Computed values

Formula	Space group	Case	Functional	Remark	Result
NiAuSn4	P4/mmm	-	MACE-MPA-0 (machine-learned potential)	-	average volume per atom 23.7 Å³ per atom
monoclinic WIrRh	P21/m, monoclinic	-	DFT (PBEsol)	without LO-TO splitting	highest Γ-point phonon frequency 240 cm⁻¹
Cu3Sn	P63/mmc	Hf substituting for Cu, 1 in 18	HSE06 hybrid DFT	doubtful	substitutional energy 0.48 eV
cubic MgYScAl(110)	F-43m, cubic	slab thickness = 10.0 Å	DFT-LDA	doubtful: it includes the strain energy of another functional's geometry	surface formation energy 1.33 J/m²